Mg5Zn (P-62m) / PBEsol / density of states within about 0.4 eV of the Fermi level: 0.365 states/eV per atom / Drude plasma energy (mean over directions): 6.777 eV / Drude plasma energy (in the basal plane): 6.426 eV / Drude plasma energy (along c): 7.429 eV / resistivity times mean free path, ρλ (mean over directions): 11.13 10⁻¹⁶ Ω m² / resistivity times mean free path, ρλ (in the basal plane): 12.10 10⁻¹⁶ Ω m²
BiSb₃Te₆ (Cm, monoclinic), neutral Te vacancy (site 4 of 6), 30-atom simulation cell, with respect to the elemental phases / LDA / defect formation energy: 1.54 eV
Ta2NbGe6 (C222), (001) surface, 6.8 Å film / PBE / work function: 4.35 eV
Pb₃Si₂C (I-4m2, tetragonal) / LDA / density of states within about 0.2 eV of the Fermi level: 0.228 states/eV per atom
Ga₃Al₃Sb₃Bi₂As (Cm, monoclinic) / r²SCAN+D3(BJ) (remark: doubtful: it includes the strain energy of another functional's geometry) / energy of formation: -0.15 eV per atom
AuCdSb(110) slab (F-43m, cubic), 11.8-Å-thick slab / PBE / surface energy: 0.46 J/m²
beta-TaNO(001) slab, 5.1-Å-thick slab / vdW-DF-cx / ionization potential: 6.81 eV
TaV₂C₃ (Immm, orthorhombic) / PBE / energy of formation: -0.51 eV per atom
PtNiAl₂(100) slab (I4/mmm, tetragonal), 4.1-Å-thick slab / r2SCAN / work function: 4.85 eV
WMoN2 (P3m1) / PBE / density of states within about 0.4 eV of the Fermi level: 0.394 states/eV per atom
WMo₄ (C2/m, monoclinic), substitutional Ta impurity at the Mo site (next to 6 Mo and 2 W), 3.57% Ta doping / r2SCAN / density of states within about 0.4 eV of the Fermi level: 0.531 states/eV per atom
Sb₂SeSTe (P2/m, monoclinic), substitutional Ge impurity at the Sb site (next to 2 S, 1 Se and 3 Te), 1 of 16 replaced / PBE+D3(BJ) / lattice constant a: 7.013 Å / lattice constant b: 4.029 Å / lattice constant c: 9.702 Å / mean distance from the doped site to its 6 nearest neighbours: 2.861 Å / change in volume per atom: -1.605 %
Cs₄H₄Se₃SO₁₆ (P1, triclinic) / PBE0@PBE / calculated band gap: 6.54 eV
In4Ga2P3As3 (P3m1) / PBEsol / energy of formation: -0.22 eV per atom
Sc4In3N7 (C2/m), neutral In-on-Sc antisite (site 1 of 2), 28-atom cell, from the pure elements / PBE / defect formation energy: 4.45 eV
SnGeO₄(010) slab (Cmmm, orthorhombic), 6.6-Å-thick slab / PBEsol / ionization potential: 7.72 eV